Simulation summary

HSE06+D3(BJ) gives an O vacancy decorated with 2 H atoms in the interfacial region of amorphous Al2O3 on monolayer MoS2 (within non-crystalline Al2O3, 1.5 Å from interface no. 1) (remark: one site in one model; the passivant doesn't stay bonded at the defect) a spin-only total magnetic moment of the supercell, charge state +4 of 0.00 μ_B.